{"formula": "Mg2Cd5Te7", "sg": "R3m, no. 160", "case": "Sb_Te center (site 6 of 7), 1 out of 21", "xc": "HSE06", "calculated gap between filled and empty levels [eV]": 0.000}
{"formula": "CsAgC2", "sg": "P42/mmc, no. 131", "case": "As_C center, 1 out of 16", "xc": "DD-RSH-CAM", "calculated gap between filled and empty levels [eV]": 2.138, "net spin moment of the cell [μB]": 1, "largest spin moment on one atom [μB]": 0.393}